{"formula": "orthorhombic K3MoO4F", "sg": "Pnma", "xc": "r2SCAN", "fluorine 2p occupation number per atom": 5.9, "VBM-referenced center of mass of the occupied F 2p partial DOS [eV]": -0.59}
{"formula": "tetragonal Ba4GeBi4", "sg": "P4_2/nmc", "xc": "r2SCAN+rVV10", "resistivity × MFP, worst axis [×10⁻¹⁶ Ω m²]": 610}
{"formula": "C4H6O2N2", "sg": "Pc", "xc": "r2SCAN+rVV10", "theoretical Eg [eV]": 5.25}
{"formula": "trigonal SrAu2Ga2Sn", "sg": "P-3m1", "xc": "r2SCAN", "real dielectric function ε1(633 nm)": -16, "ε2 at 633 nm": 20}
{"formula": "orthorhombic Pt3Sn2Sb", "sg": "Cmcm", "xc": "r2SCAN", "Pt–Sb nearest-neighbor distance [Å]": 2.73, "nearest-neighbour Pt–Pt distance [Å]": 2.74, "Pt–Sn nearest-neighbor distance [Å]": 2.75}
{"formula": "cubic Ba2SrRhO6", "sg": "Fm-3m", "xc": "r2SCAN", "formation energy per atom [eV per atom]": -2.17}
{"formula": "tetragonal SrMnFeC2", "sg": "I-4m2", "xc": "r2SCAN", "strontium site moment [μB]": 0.04, "manganese site moment [μB]": 2.29, "iron site moment [μB]": -1.41, "carbon site moment [μB]": -0.09}
{"formula": "monoclinic AmI3O9", "sg": "P2_1/c", "xc": "HSE06", "theoretical smallest direct gap [eV]": 3.36}
{"formula": "C16H12FeN8", "sg": "C2/c", "xc": "HSE06", "theoretical Eg [eV]": 2.73}
{"formula": "TiNb2Zn", "sg": "P4/mmm", "xc": "r2SCAN", "unscreened plasma frequency [eV]": 4.32, "rms Fermi velocity ⟨v_F²⟩^(1/2) [×10⁵ m/s]": 3.69, "interconnect figure of merit ρλ [×10⁻¹⁶ Ω m²]": 10.6, "minimum plasma frequency [eV]": 4.17, "largest principal plasma frequency [eV]": 4.39, "resistivity × MFP along the best axis [×10⁻¹⁶ Ω m²]": 10.5}
{"formula": "monoclinic CuInVO5", "sg": "P2_1/c", "xc": "r2SCAN", "net spin moment [μ_B/atom]": 0.00}
{"formula": "Na2(NH3)2B12H12", "sg": "P-3m1", "xc": "r2SCAN+rVV10", "formation energy per atom [eV per atom]": -0.36}